At the PBEsol level, the (11-20) surface of CuPt-ordered Ga2AsSb (R3m) (8.3 Å film) shows a theoretical VBM–CBM gap of 0.8 eV. Experiment gives bulk GaAs0.5Sb0.5 (alloy, F-43m) a band gap of 0.81 eV.
At the revPBE level, ScNbN2O (Cmmm) (remark: doubtful: it includes the strain energy of another functional's geometry) shows an E_f of -1.7 eV atom⁻¹.
At the PBE level, the (11-20) facet of Ga1 In1 Sb2 (P3m1, trigonal) (d_slab = 6.8 Å) shows an ionization potential (IP) of 4.9 eV.
At the PBE level, the (0001) surface of alpha-quartz SiO2 (P3121) (9.1 Å film) shows a conduction band minimum below the vacuum level of 4.4 eV. Experiment gives SiO2 (phase not stated) an electron affinity of 0.9 eV.
According to PBEsol, a (001) film of FeCo3 (about 8 Å thick ({111} on the underlying cubic axes), with Al for the outermost Fe) has a magnetic moment of 1.0 μB per atom.
According to PBEsol, epsilon-Cu3Sn (Pmmn, orthorhombic) has an average DOS within approximately ±0.2 eV of the Fermi level of 0.267 states/eV per atom.
According to PET-OMat-S (machine-learned potential), Co1 Pt1 Si2 (Pmc21, orthorhombic) has a bulk modulus B of 183 GPa.
At the PBEsol level, In4Al2PSb5 (P3m1) shows a unit cell dimension a of 4.430 Å and a cell parameter along the c axis of 21.99 Å.
At the PBEsol level, a neutral bismuth vacancy defect (v_Bi) (site 1 of 2) in Bi2 O6 Pb1 Ti1 (R3, rhombohedral) (30-site supercell) (remark: doubtful: the moment doesn't fit the electron count, so bands are partly filled on this k-mesh) shows a total spin moment ms of the cell of 0.876 Bohr magnetons and a max. atomic spin moment ms of 0.155 Bohr magnetons.
According to LDA, the (110) facet of NaCl-type AgI (d_slab = 12.7 Å) (remark: doubtful: it includes the strain energy of another functional's geometry) has a specific surface energy of 0.5 J/m^2.
At the PBE level, tungsten incorporated on the tantalum sublattice (W_Ta) (site 1 of 2) in C5 Nb1 Ta4 (R-3m, rhombohedral) (x_W = 25%) shows a unit cell dimension a of 3.155 Å, a cell parameter along the c axis of 38.59 Å, an average of the 6 shortest interatomic distances from the doping site of 2.206 Å and a change in cell volume per atom of -1.345 %.
At the BLYP level, a neutral scandium vacancy defect (v_Sc) in In1 N5 Sc2 Y2 (R-3m, rhombohedral) (30-site supercell) (remark: doubtful: the moment doesn't fit the electron count, so bands are partly filled on this k-mesh) shows a total spin moment ms of the cell of 2.031 Bohr magnetons and a max. atomic spin moment ms of 0.291 Bohr magnetons.
According to r2SCAN, indium incorporated on the molybdenum sublattice (In_Mo) in Mo1 S1 Te3 W1 (P3m1, trigonal) (1 of 4 replaced) has a max. atomic spin moment ms of 0.103 Bohr magnetons.
According to LDA, Cd3 Te4 Zn1 (P-43m, cubic) has a theoretical VBM–CBM gap of 0.8 eV.
According to revPBE, nickel incorporated on the platinum sublattice (Ni_Pt) in LT-TiPtGe (1 of 8 replaced) (remark: doubtful: it includes the strain energy of another functional's geometry) has an energy of substitution of 0.8 eV.
At the PBEsol level, zinc incorporated on the silicon sublattice (Zn_Si) in B2 Mo5 Si1 (Fmmm, orthorhombic) (1 of 4 replaced) shows a unit cell dimension a of 8.499 Å, a unit-cell parameter b of 8.502 Å, a cell parameter along the c axis of 11.03 Å, an average of the 10 shortest interatomic distances from the doping site of 2.613 Å and a change in cell volume per atom of 0.297 %.
According to PBE, the (010) surface of YF3 (Pnma) (6.9 Å film) has a conduction band minimum below the vacuum level of 2.0 eV.
At the PBE level, a neutral antimony vacancy defect (v_Sb) in As1 In2 Sb1 (P-4m2, tetragonal) (relative to the pure elements, supercell of 32 atoms) shows an E_form of 2.0 eV.
According to PET-OMAD-S (machine-learned potential), Cd1 Hg1 S1 Te1 (P3m1, trigonal) has a V/N of 30 Å3/atom.
According to MACE-MPA-0+D3(BJ) (machine-learned potential), Al2 As3 B3 Ga1 N3 (P-62m, hexagonal) (remark: doubtful: it relaxed to a cell whose proportions differ from the given one's by over 8%) has a V/N of 14 Å3/atom.
At the PET-MAD-S 1.6 (machine-learned potential) level, Al3 B8 Mg1 (P6/mmm, hexagonal) shows a bulk modulus B of 172 GPa.
At the PET-OMat-S (machine-learned potential) level, the (010) facet of Ge5 S1 Se2 Te2 (Cm, monoclinic) (d_slab = 4.0 Å) shows a specific surface energy of 0.1 J/m^2.
According to PBE+D3(BJ), an isolated sheet of CdI2-type HfSe2 (1-layer) has a conduction band minimum below the vacuum level of 5.0 eV.
According to LDA, CaHfSi2 (Amm2) has a density of states at the Fermi energy of 0.429 states/eV per atom, a Fermi-surface average of vF of 4.593 10⁵ m/s, a modulus of rigidity (Hill average) of 69.85 GPa, a Hill Young's modulus EH of 171.6 GPa, a Poisson's ratio (Voigt–Reuss–Hill average) of 0.228 and a polycrystalline longitudinal elastic wave velocity vl of 5.691 km/s.